| Formula | Symmetry | System | Method | avg. NN distance rNN [Å] | Slab thickness between the outermost nuclei [Å] | Shortest nearest-neighbor distance [Å] |
|---|---|---|---|---|---|---|
| NbTiCN | R3m | (11-20) face, 9.3 Å film | DFT-PBE | 2.088 | 7.770 | 1.983 |
| BaSnO2 | P21/c | (010) surface, 5.5 Å film | DFT-PBEsol | 2.183 | 2.802 | 2.060 |
| SiAl2 | P-3m1 | (10-10) face, 22.2 Å film | DFT-PBE | 2.706 | 21.21 | 2.648 |
| CuPbSrO3 | Imm2 | (100) face, 3.5 Å film | DFT-PBEsol | 2.056 | 2.635 | 1.915 |